We ran DFT-HSE06 on Cd2SiGeP3Sb [P1, triclinic] (cell parameters taken from Cd2SiGeP3As) and found that its computed smallest valence-to-conduction band gap at the same k-point is 1.380 eV.
We ran DFT (LDA) on C10H4Cl2N4S4 [P21/c] (remark: doubtful) and found that its harmonic average of the effective mass of holes over crystal directions is 2.403 m_0.
We ran DFT-PBEsol on Nb2CrZrC4 [C2/m, monoclinic] and found that its mean distance d_avg of the 6 nearest atoms from the Zr site is 2.261 Å.
We ran DFT-r2SCAN on calcium diselenite (CaSe2O5) [C2/c, monoclinic] and found that its harmonic average of the effective mass of holes over crystal directions is 2.829 m_0.
We ran DFT-PBEsol on Sr4As2ClBr [P-1, triclinic] and found that its cell volume per atom is 30.6 A^3/atom.
We ran DFT-r2SCAN on PtUAs2 [P4/nmm, tetragonal] and found that its mean density of states in a window of roughly ±0.2 eV centred on EF is 0.832 states/eV per atom, its spin polarization near EF is 44.54 % and its highest spin moment of any atom is 1.940 Bohr magnetons.
We ran DFT-r2SCAN on TiGe2O6 [P-31m, trigonal] and found that its cell volume per atom is 9.6 A^3/atom.
When Mn2CoMgB [P4/mmm, tetragonal] is calculated with DFT-PBEsol, the cell volume per atom is 12.0 A^3/atom.
We ran SCAN+rVV10 on AlCuFe [P4/nmm, tetragonal] (up-down-up-down spin configuration) and found that its highest spin moment of any atom is 1.677 Bohr magnetons.
When CdPbF4 [P4/mmm, tetragonal] (at 20 gigapascals) is calculated with DFT-HSE06, the cell volume per atom is 13.1 A^3/atom.
We ran rVV10 on C4H4I2HgN2 [C2/c, monoclinic] (remark: without LO-TO splitting) and found that its ω_max(Γ) is 3119 cm-1.
We ran DFT-r2SCAN on η-Sn4Au [Ccce, orthorhombic] (applied [001]–[100] shear of +5.4%) and found that its mean density of states in a window of roughly ±0.2 eV centred on EF is 0.412 states/eV per atom, its elastic strain energy is 6.795 meV atom⁻¹ and its shearing stress is 1.589 GPa.
When CrSbBi [C2/m, monoclinic] is calculated with r²SCAN+rVV10, the mean distance d_avg of the 13 nearest atoms from the Cr site is 2.804 Å.
When manganese(II) sulfide (MnS) [P6_3mc, hexagonal] is calculated with HSE12s (remark: not the ground state), the computed bandgap is 2.46 eV.
We ran DFT-r2SCAN on Pb2CuO2ClBr [I4mm] and found that its computed bandgap is 0.00 eV.
When Sr3Ir [P6322] is calculated with MACE-MPA-0 (machine-learned potential), the C44 is 13.61 GPa, the Poisson's ratio (Voigt–Reuss–Hill average) is 0.292, the speed of sound (longitudinal, polycrystalline) is 2.906 km s⁻¹, the isotropic aggregate VS is 1.575 km s⁻¹ and the Debye temperature from elastic constants is 151.6 K.
We ran DFT-HSE06 on Fe7Sn7F34 [C2/m] (remark: not the ground state) and found that its computed bandgap is 1.50 eV.
When Al3B3Sb4As2 [P3m1, trigonal] is calculated with DFT-r2SCAN, the cell volume per atom is 21.8 A^3/atom.
We ran PBEsol+DMFT on PdCo3Fe4B4 [Amm2, orthorhombic] and found that its computed bandgap is 0.00 eV.
We ran DFT-HSE06 on Ge3SnSe2Te2 [P4mm, tetragonal] ([110] axis strained uniaxially by -0.8%) and found that its computed smallest valence-to-conduction band gap at the same k-point is 0.594 eV, its elastic strain energy is 0.839 meV atom⁻¹ and its uniaxial stress (tension positive) is -1.210 GPa.
When CrIrPd6 [P4/mmm] is calculated with DFT (LDA), the total magnetic moment per atom is 0.25 Bohr magnetons per atom.
We ran rVV10 on C8H6Se2 [P21/c] (remark: doubtful: two programs disagree under rVV10) and found that its average electron effective mass is 2.36 m_0.
When SrHg2Sn2 [P21/m] is calculated with DFT-r2SCAN, the mean density of states in a window of roughly ±0.2 eV centred on EF is 0.194 states/eV per atom.
We ran DFT (LDA) on Ti2SnSSe5 [P3m1, trigonal] and found that its mean density of states in a window of roughly ±0.2 eV centred on EF is 0.227 states/eV per atom.
When chalcopyrite lithium aluminum telluride is calculated with GLLB-SC, the average electron effective mass is 0.39 m_0.
We ran PET-OMat-S (machine-learned potential) on WCu6Ti5 [Cmmm] (remark: without LO-TO splitting) and found that its ω_max(Γ) is 299 cm-1.
We ran HSE06@PBE on a sheet of Sn3S4Se2 and found that its computed bandgap is 1.67 eV.
We ran PET-OMat-S (machine-learned potential) on Al4Ni2CoIr [Fmmm, orthorhombic] and found that its formation energy per atom is -0.69 eV atom⁻¹.
When CuAgCdSiSe2Te2 [Aem2] is calculated with DFT-PBEsol, the formation energy per atom is -0.20 eV atom⁻¹.
When PtNi4Al5 [P4/m] is calculated with PBEsol+DMFT, the largest long-lived d-shell local moment in the paramagnetic state is 0.044 Bohr magnetons, the max. d-shell μ_inst is 0.928 Bohr magnetons and the quasiparticle mass enhancement factor m*/mb is 1.127.
We ran r²SCAN+rVV10 on C6H18Cr2N12 [R-3, rhombohedral] and found that its computed bandgap is 2.88 eV.
We ran DFT-PBEsol on Co6MnTi [P4/mmm, tetragonal] ((001) biaxial strain, ε = +0.5%) and found that its εzz (z normal to the (001) plane) is -0.457 %.